Computed values

We ran r2SCAN+rVV10 + transition-state theory with a kT/h prefactor on threefold-coordinated Si atom bonded to two N and one O, close to the Si2N2O/Si(001) interface (3.5 Å into the amorphous Si2N2O from interface 1, total charge 0, reaction: Si• + HCl → Si-Cl + H) (remark: one path at one site in one model; an end point may not be fully relaxed; more than one step, with one saddle converged; the products have a lower arrangement; not checked against measurements) and found that its decadic logarithm of the ZPVE-corrected rate constant of the reverse reaction in s⁻¹ at 125 °C is 10.7 and its decadic logarithm of the ZPVE-corrected rate constant of the reverse reaction in s⁻¹ at 400 °C is 11.8.
When Mn-doped Σ3 (112)[1-10] symmetric tilt grain boundary of fcc Rh (X_Rh substitutional at the GB, distance to GB plane 1.4 Å, one X atom per 0.71 nm²) is calculated with DFT-r2SCAN (remark: this method missed its lab check), the energy change on moving the solute from a substitutional site in bulk Rh to the segregation site is -0.01 eV.